[SOGGA11] monoclinic Y₂Pd₂Pt₄Si (space group No. 12) (remark: doubtful: it includes the strain energy of another functional's geometry): mixing enthalpy with respect to R-3m Y₂Pt₆Si and R-3m Y₂Pd₆Si = -15.91 meV per atom
[LDA (VWN)] Mg6IrZn (space group I4/mmm), Pt substituting for Ir, 20% Pt: average DOS within approximately ±0.4 eV of the Fermi level = 0.325 states/eV per atom
[PET-OMAD-S (machine-learned potential)] D019 Ti3In (space group P63/mmc), Bi substituting for Ti, 1 in 18: substitution energy E_sub = 0.6 eV
[MS-B86bl] CdGePAs (space group C2), Sb substituting for Ge, 1 in 10 (remark: doubtful: it includes the strain energy of another functional's geometry): substitution energy E_sub = 1.1 eV
[LDA (VWN)] orthorhombic Pt₅In₂Ga (space group No. 55): theoretical band gap Eg = 0.0 eV
[r2SCAN meta-GGA] monoclinic AuZn₅(010) slab (space group No. 11), 12.0 Å thick film: WF = 4.1 eV
[DFT-LDA] monoclinic Sc₂Cu₂Zn₃(100) slab (space group No. 12), 12.5 Å thick film: average DOS within approximately ±0.2 eV of the Fermi level = 0.743 states/eV per atom
[r2SCAN meta-GGA] rhombohedral Ti₄C₃O (space group No. 166), V_Ti⁰ center (next to 3 C and 3 O), vs. pure elements, 32 atoms/cell: E_f = 3.5 eV
[r2SCAN meta-GGA] monoclinic MgAgF₄(001) slab (space group No. 14), 8.1 Å thick film: surface formation energy = 0.6 J m⁻²
[r2SCAN meta-GGA] rhombohedral LaNi₂In (space group No. 166): formation energy per atom = -0.4 eV/atom
[DFT (PBEsol)] FrRb3Se2 (space group P-4m2), neutral Rb vacancy (site 1 of 3), 24-atom cell, from the pure elements: E_f = 2.4 eV
[r2SCAN meta-GGA] YbAl2Si2 (space group P-3m1), neutral Al vacancy, 30-atom cell (remark: doubtful: the average over energy may be far from the value at the Fermi level itself, and can even change the other way): average DOS within approximately ±0.4 eV of the Fermi level = 2.576 states/eV per atom
[optB88-vdW] Al2PSb (space group Cm), As substituting for Sb (site 1 of 3), 16.7% As: theoretical largest energy gap near the Fermi level = 0.939 eV, theoretical E_LUMO − E_HOMO = 0.939 eV
[revTPSS] HfZr2CrN4 (space group I-4m2), neutral Zr-on-Hf antisite, 32-atom cell: average DOS within approximately ±0.4 eV of the Fermi level = 0.367 states/eV per atom, spin polarization ratio near the Fermi energy = 29.21 %, total spin moment per cell = 11.91 μ_B, maximum atom-resolved spin moment = 2.913 μ_B
[DFT (PBEsol)] orthorhombic ordered Cd₀.₄Zn₀.₆S₀.₈Se₀.₂ (space group No. 44): mh* (harmonic average over directions) = 0.328 mₑ, GH = 24.94 GPa, E_Hill = 66.74 GPa, Poisson's ratio (Voigt–Reuss–Hill average) = 0.338, isotropic aggregate VP = 4.622 km/s
[DFT (PBEsol)] InGa4P2Sb3 (space group Cm), Sn substituting for Sb (next to 2 Ga and 2 In), 1 in 9: average DOS within approximately ±0.4 eV of the Fermi level = 0.073 states/eV per atom
[HSE06 hybrid DFT] trigonal AuCuSn₂(10-10) slab (space group No. 164), 3.7 Å thick film: theoretical band gap Eg = 0.0 eV
[DFT (PBEsol)] monoclinic Y₂ZnGeN₄ (space group No. 6), C_N center (next to 2 Ge), substituted fraction x = 1/16: substitution energy E_sub = 2.8 eV
[r2SCAN meta-GGA] rhombohedral MnCo₄Ga₃ (space group No. 166), V_Mn⁰ center, 32 atoms/cell: average outward relaxation of the first-neighbor shell around the defect = -0.063 Å, largest displacement of a host atom = 0.179 Å
[PET-OMAD-S (machine-learned potential)] orthorhombic In₅GaSb₆ (space group No. 25), Pb_In center (site 1 of 3), substituted fraction x = 1/20: substitution energy E_sub = 0.7 eV
[r²SCAN+rVV10] monoclinic VNbO₄ (space group No. 13), F_O center (next to 2 Nb and 1 V), substituted fraction x = 1/16 (remark: doubtful: it includes the strain energy of another functional's geometry): substitution energy E_sub = -0.3 eV
[DFT (PBEsol)] orthorhombic Co₄Pt₃Ni (space group No. 71): average DOS within approximately ±0.2 eV of the Fermi level = 1.089 states/eV per atom, spin polarization ratio near the Fermi energy = -60.89 %, GH = 109.6 GPa, E_Hill = 286.5 GPa, maximum atom-resolved spin moment = 1.855 μ_B, Poisson's ratio (Voigt–Reuss–Hill average) = 0.307
[r2SCAN meta-GGA] tetragonal BeCd₃S₄ (space group No. 121): a-axis lattice constant = 5.633 Å, c lattice constant = 11.12 Å
[MACE-MPA-0 (machine-learned potential)] tetragonal Sr₄ZnIn₃ (space group No. 123): GH = 20.02 GPa, E_Hill = 48.37 GPa, elastic constant C11 = 45.56 GPa, elastic constant C12 = 16.21 GPa, elastic constant C13 = 19.91 GPa, elastic constant C33 = 45.50 GPa
[DFT (PBEsol)] trigonal RaSr₂Cd₆As₆ (space group No. 162): formation energy per atom = -0.6 eV/atom
[DFT (PBEsol)] cubic Ti₂Rh₆B (space group No. 225), Nb_Ti center, substituted fraction x = 1/8: substitution energy E_sub = 0.6 eV
[HSE06 hybrid DFT] orthorhombic GaAl₆P₂As₅ (space group No. 44), V_Al⁰ center (site 1 of 6), 28 atoms/cell (remark: doubtful: the cell, or its vacuum, may be too small for this result): theoretical largest energy gap near the Fermi level = 1.187 eV
[DFT (PBEsol)] orthorhombic ordered In₀.₅Ga₀.₅P₀.₅As₀.₅ (space group No. 25): formation energy per atom = -0.3 eV/atom
[PET-MAD-S 1.6 (machine-learned potential)] orthorhombic Ti₂VSi₂Ge (space group No. 65): bulk modulus = 133 GPa
[HSE06@PBE] antifluorite dimagnesium germanide(111) slab (space group No. 225), 14.7 Å thick film: E_vac − E_CBM = 2.6 eV
[r2SCAN meta-GGA] orthorhombic ordered In₀.₁₂₅Ga₀.₆₂₅Al₀.₂₅N (space group No. 21), Hᵢ⁰ center, vs. pure elements, 32 atoms/cell: E_f = 3.0 eV
[r2SCAN meta-GGA] Sc3CoAl3Sn2 (space group P31m), neutral Sn-on-Sc antisite, 27-atom cell, from the pure elements: E_f = 2.8 eV